First-principles data

We ran r2SCAN+U on a (010) slab of SrCrF6 (space group C2/m, #12) (terminated by 2 F over SrCrF2) and found that its depth of empty surface states below the conduction band minimum is 0.17 eV and its average surface stress (fxx + fyy)/2 (positive in tension) is 1.1 N/m.
We ran r2SCAN+rVV10 on a (010) slab of black phosphorus (terminated by P over P) and found that its E_surf is 0.2 J m-2.
When a (131) slab of YNiGaGe2 (space group Cmmm, #65) (terminated by NiGaGe2 over 2 Y) is calculated with DFT (r2SCAN), the average surface stress (fxx + fyy)/2 (positive in tension) is 0.1 N/m.
We ran hybrid DFT (HSE06) on germanium incorporated on the yttrium sublattice paired with germanium incorporated on the yttrium sublattice in cubic yttrium oxide (remark: some electrons of Ge_Y–Ge_Y(-4) may be the host's own; the host may rearrange around Ge_Y–Ge_Y(-4); some electrons of Ge_Y(-2) may be the host's own) and found that its pairing energy (positive if bound) for Ge_Y[2-] + Ge_Y[2-] → (Ge_Y-Ge_Y)[4-] is 0.00 eV.
When a (110) slab of YRh3C (space group Pm-3m, #221) (terminated by YRhC over 2 Rh) is calculated with DFT (r2SCAN), the E_vac − EF is 3.4 eV.
We ran hybrid DFT (HSE06) on a (001) slab of strontium zirconate (SrZrO3) (space group Cmcm, #63) (terminated by Sr2O2 over O, from the bulk band edges) and found that its E_vac − E_VBM is 5.0 eV.
We ran DFT (r2SCAN) on a (100) slab of Y6Pt13Al4 (space group Im-3m, #229) (terminated by 4 Pt over Y) and found that its E_vac − EF is 4.2 eV.
When migration of the antimony vacancy in Sb2Se2S (space group R-3m, #166) (ion charge: 3, path: the easiest that leads in all three directions) is calculated with r2SCAN+rVV10 on a learned potential's paths, the migration energy for three-dimensional diffusion is 1.36 eV.